DFT results

optB86b-vdW on r2SCAN geometries run on Ni2Al3 in P-3m1, Ga migration by the vacancy mechanism, on Al's site, paired with a vacancy of Al (remark: the same calculation in r2SCAN missed its lab check; an upper bound) finished: activation energy of diffusion at a fixed vacancy concentration = 0.57 eV
r2SCAN+rVV10//rev-vdW-DF2 run on MoO₂Br₂* dissociation into MoOBr₂* and O* on the Si-terminated (112) surface of tetragonal MoSi₂ with 5.6 preadsorbed I atoms per nm², periodic surface cell of 1.24 square nanometres (remark: the same calculation in rev-vdW-DF2 missed its lab check on clean surfaces' barriers; the barrier may be too high, as the path starts above the reactants' lowest state; the surface itself rearranges; the layer rearranges into a higher form than its reference, and a lower one may exist; the search may have missed a lower arrangement of the layer) finished: E_a,app (from the gas-phase reactant) = -1.46 eV, E_TS(covered) − E_TS(clean), both relative to the gas phase = 1.86 eV
HSE06 run on In vacancy close to the interface between Al₂O₃ and the cation-terminated (001) surface of In₀.₅Ga₀.₅As, 3.3 Å into the In0.5Ga0.5As from interface 2, the lower cation-terminated (001) face of In0.5Ga0.5As against Al2O3, at a site bonded to 4 As (remark: one site in one model; one charge is only metastable; the defect moves or rebonds away from this site; not converged with the cell's size; this method missed its lab check) finished: defect transition level (+3/+2) above E_V of In₀.₅Ga₀.₅As = 0.87 eV, trap level (+3/+2) below E_C of In₀.₅Ga₀.₅As = -0.35 eV, defect level (+3/+2) above E_V of a-Al₂O₃ = 2.78 eV, trap depth below the conduction band of amorphous Al₂O₃, +3/+2 transition = 2.65 eV
HSE06 run on zinc-blende GaP in F-43m, O on P's site next to Si on Ga's site, charge -1, spin 1/2, about C1 symmetry, nucleus: P with 4 Ga at 2.35 to 2.57 Å, 5.22 Å from the atom with the most spin (remark: this charge is never the stable one) finished: spin density integrated over the atom's Voronoi cell = 0.057 electrons, atomic s spin population ρ_s (PAW sphere) = 0.015 electrons, p contribution to the site's PAW-sphere spin magnetisation = 0.012 electrons, d contribution to the site's PAW-sphere spin magnetisation = 0.004 electrons
rev-vdW-DF2//r2SCAN+rVV10 run on unmodified (001) face of monoclinic-phase HfO₂, etch step SF6(g) → 2 F (each on 2 Hf) + SF4 (on 1 O), with the surface's O-Hf formed, and Hf-O parted (SF6 breaking its S-F bond), in-plane supercell area: 1.06 nm2 (remark: not checked against measurements; the surface is metastable, as it has a lower form) finished: activation barrier relative to the adsorbed state = 0.85 eV, energy of the TS referenced to the separated reactants = 0.61 eV, E_a,rev = 3.81 eV, max_(i<j) (E_j − E_i) along the reaction path = 0.85 eV
DD-PBE0 on HSE06 geometries run on monoclinic ZrO₂ in #14, V_O-Y_Zr associate, charge 0, spin 1/2, on the O site with 3 Zr at a mean 2.09 Å, about C1 symmetry, nucleus: Zr with 7 O at 2.06 to 2.27 Å, 3.4 Å from the atom with the most spin (remark: hardly checked against measurements for such a metal; the orbital term is left out, and may be large; the isotropic part lacks core polarization) finished: ⁹¹Zr dipolar hyperfine term T (A∥ = a_iso + 2T) = -0.43 MHz
optB88-vdW//rev-vdW-DF2 run on adsorbed O atom on Rh(211) in the presence of preadsorbed ethylcyclopentadienyl (1.7 nm⁻²), periodic surface cell of 1.78 square nanometres (remark: the same calculation in rev-vdW-DF2 missed its lab check on clean surfaces) finished: formation energy referenced to gas-phase H₂O and H₂ = -0.15 eV
HSE06 run on 4H-SiC, Sc_Si-Mg_Si associate, 4H polytype, charge 0, spin 3/2, on the hexagonal site of Si and the quasi-cubic site of Si, about Cs symmetry, nucleus: Si with 4 C at 1.82 to 1.88 Å, 3.95 Å from the atom with the most spin, mean of 2 alike (remark: the ground state is unsure; the isotropic part lacks core polarization) finished: weakest principal silicon-29 hyperfine coupling = 7.99 MHz, intermediate-magnitude principal value of the ²⁹Si hyperfine tensor = 9.45 MHz, ²⁹Si principal hyperfine coupling constant of largest magnitude = 9.92 MHz